| Compound | Space group | System | Method | Result |
|---|---|---|---|---|
| GeSi3 | P3m1, #156 | under 2 GPa pressure | GGA-PBE | electron band mass 0.28 m0 |
| TiSi2O6 | C222 | +1.5% biaxial strain in the (001) plane | GGA-PBE | calculated band-gap energy 4.07 eV |